Calculated properties

r2SCAN run on Zn at the coincidence interface of W(001) with TiN(001), one solute atom per 0.80 nm², matched at 8:9 surface cells, rotated by 45°, TiN strained by -0.2% and -0.2% (remark: not checked against measurements; an idealized interface, with no sites tried inside the TiN) finished: ΔE_seg (free surface) for a solute moving from a bulk W substitutional site onto the TiN fracture surface, negative if bound = 0.15 eV